We ran DFT (PBEsol) on FrRbAg2Te2 (space group P-3m1) (+3.38% [11-20]/[1-100] shear strain) and found that its softest optical mode frequency at q = 0 (negative if unstable) is 33.86 cm⁻¹.

When Ti2V2N3 (space group C2/m) is calculated with MACE-MPA-0 (machine-learned potential), the softest optical mode frequency at q = 0 (negative if unstable) is 136.0 cm⁻¹.

We ran r2SCAN meta-GGA on In5NAs4 (space group R3m) and found that its softest optical mode frequency at q = 0 (negative if unstable) is 31.20 cm⁻¹.

When Mg2Hf2AsP3 (space group Pm) (at 6 GPa) is calculated with r2SCAN meta-GGA, the softest optical mode frequency at q = 0 (negative if unstable) is 67.63 cm⁻¹.

We ran r2SCAN+D3(BJ) on Sb2S2Se (space group R-3m) (at a pressure of 3 GPa) and found that its softest optical mode frequency at q = 0 (negative if unstable) is 61.48 cm⁻¹.

We ran DFT (PBEsol) on BaAlAgGe2 (space group I-4m2) and found that its softest optical mode frequency at q = 0 (negative if unstable) is -64.20 cm⁻¹.

When MgScAlS4 (space group Imma) is calculated with r2SCAN meta-GGA, the softest optical mode frequency at q = 0 (negative if unstable) is 108.2 cm⁻¹, the mean phonon thermal conductivity κ_ph at a temperature of 300 K is 11.85 W/m·K and the κ_l,avg (300 K, no isotope scattering) is 11.93 W/m·K.

We ran WC on Cs3Li3Sb2 (space group R-3m) and found that its softest optical mode frequency at q = 0 (negative if unstable) is 36.04 cm⁻¹.

We ran r2SCAN meta-GGA on MgY2Ni2 (space group Immm) (at a pressure of 1.5 GPa) and found that its softest optical mode frequency at q = 0 (negative if unstable) is 126.5 cm⁻¹.

When InGaS3 (space group P21/m) is calculated with DFT-LDA, the softest optical mode frequency at q = 0 (negative if unstable) is 36.06 cm⁻¹.

When Sc7InN8 (space group I4/mmm) is calculated with DFT (PBEsol), the softest optical mode frequency at q = 0 (negative if unstable) is 137.7 cm⁻¹, the mean phonon thermal conductivity κ_ph at a temperature of 300 K is 17.28 W/m·K, the lattice thermal conductivity perpendicular to the c axis at room temperature is 18.80 W/m·K, the c-axis component of the lattice thermal conductivity tensor at room temperature is 14.25 W/m·K and the κ_l,avg (300 K, no isotope scattering) is 17.29 W/m·K.

When KRhO2 (space group P63/mmc) is calculated with r2SCAN meta-GGA, the softest optical mode frequency at q = 0 (negative if unstable) is 68.37 cm⁻¹, the mean phonon thermal conductivity κ_ph at a temperature of 300 K is 36.75 W/m·K, the lattice thermal conductivity perpendicular to the c axis at room temperature is 50.64 W/m·K, the c-axis component of the lattice thermal conductivity tensor at room temperature is 8.963 W/m·K and the κ_l,avg (300 K, no isotope scattering) is 38.32 W/m·K.

When BaB2SiO6 (space group R-3) is calculated with r2SCAN meta-GGA, the softest optical mode frequency at q = 0 (negative if unstable) is 119.8 cm⁻¹, the mean phonon thermal conductivity κ_ph at a temperature of 300 K is 7.916 W/m·K, the lattice thermal conductivity perpendicular to the c axis at room temperature is 10.39 W/m·K, the c-axis component of the lattice thermal conductivity tensor at room temperature is 2.972 W/m·K and the κ_l,avg (300 K, no isotope scattering) is 7.985 W/m·K.

When CdAl2SnO6 (space group P-3m1) is calculated with SevenNet-0+D3(BJ) (machine-learned potential), the softest optical mode frequency at q = 0 (negative if unstable) is 61.78 cm⁻¹.

When GeSi4C4Sn (space group I-4) (+1.5% uniaxial strain along [001]) is calculated with r2SCAN meta-GGA, the softest optical mode frequency at q = 0 (negative if unstable) is 177.7 cm⁻¹, the mean phonon thermal conductivity κ_ph at a temperature of 300 K is 74.55 W/m·K, the lattice thermal conductivity perpendicular to the c axis at room temperature is 74.77 W/m·K, the c-axis component of the lattice thermal conductivity tensor at room temperature is 74.13 W/m·K and the κ_l,avg (300 K, no isotope scattering) is 83.27 W/m·K.

When Pb3HgSe4 (space group P4/mmm) is calculated with DFT (PBEsol), the softest optical mode frequency at q = 0 (negative if unstable) is -25.82 cm⁻¹.